First-principles data

We ran DFT-r2SCAN on La2Sr3As4 (P2_1, #4) and found that its heat of formation is -1.52 eV per atom.

When Cd2VO7P (P2_1, #4) is calculated with DFT-r2SCAN, the cell volume per atom is 13.1 A^3/atom.

We ran r2SCAN+U fit to orders on CrVO3 (Ibca) (transition: Curie) and found that its Curie–Weiss temperature ΘCW from exchange parameters fitted to magnetic orderings is 29 K.

We ran DFT-r2SCAN on IrLi2TeSe5 (P-1, #2) and found that its crystallographic density Dx is 5.98 g/cm3, its E_compound − E_competing phases is 55 meV per atom, its cohesive energy is 3.38 eV per atom and its D(EF) is 0.17 per eV per atom.